Calculated properties

[r2SCAN shifted to the HSE06 gap] La2ZrS5 (space group Pnma): refractive index for 589 nm light polarised parallel to the a-axis = 3.02, real part of the refractive index for E ∥ b at 589 nm = 3.21, nc(589 nm) = 3.02
[r2SCAN+rVV10 shifted to the HSE06 gap] Tl3Pr2TbS6 (space group C2/m): real part of the refractive index for E ∥ b at 589 nm = 2.76, refractive index for 589 nm light polarised parallel to the a-axis = 2.76, RI (λ = 589 nm, ⊥ ab plane) = 2.81